DFT results

We ran r2SCAN on LiAuSb (F-43m) and found that its mean atomic volume is 21.2 Å³ per atom.
We ran r2SCAN+U on monoclinic Cr3O12Rh2 (P21/c) and found that its B0 is 41 GPa.
We ran r2SCAN+rVV10 on orthorhombic In2PbS4 (Pnma) and found that its shear modulus is 29 GPa and its E is 77 GPa.
When tetragonal silicon ditelluride (I-42d) is calculated with G0W0 from r2SCAN (with r2SCAN's spin-orbit coupling added), the computed Eg^dir (G0W0+SOC) is 2.47 eV and the computed G₀W₀+SOC gap difference Eg(direct) − Eg(fundamental) is 0.50 eV.
We ran r2SCAN on LiAlTe2 (I-42d) and found that its B0 is 30 GPa.
We ran r2SCAN on tetragonal BIrK3 (P4/nmm) and found that its lowest principal plasma energy is 1.27 eV, its ratio of the two largest principal plasma energies (smaller/larger) is 1, its flat-surface solar absorptance is 41 %, its luminous transmittance in daylight (10 nm film) is 82 %, its −ε1/ε2 at 633 nm is 0.93 and its reflectance at 633 nm is 50 %.
We ran HSE06 on LiSi3As3 (Pbam) and found that its computed bandgap energy is 1.78 eV.
When Zr4Mo (C2/m) is calculated with r2SCAN, the mean atomic volume is 21.4 Å³ per atom.